Calculated properties

HfB₂ (hafnium diboride) [P6/mmm], H interstitial, most stable position, H coordination: 1 B by r²SCAN => nearest H–B separation 1.40 Å, d(H–nearest ideal B site) 1.36 Å